First-principles data

| crystal | space group | theory | result |
|---|---|---|---|
| TlCo2Sc | Pmma, No. 51 | DFT-PBEsol | theoretical band gap 0.00 eV |
| Ru2SnSe4 | P1, No. 1 | r2SCAN+rVV10 | formation energy per atom -0.32 eV atom⁻¹ |